B3LYP-D4/C-PCM with no outer waters gives [Zr(NH3)(OH)2(H2O)5]²⁺ dissolved in water (DD-8 geometry, singlet) a zirconium–ammonia bond length of 2.361 Å, a length of the shortest Zr–OH bond of 2.003 Å, a maximum Zr–OH bond distance of 2.012 Å, a shortest zirconium–water bond length of 2.300 Å and a longest Zr–OH2 bond length of 2.415 Å.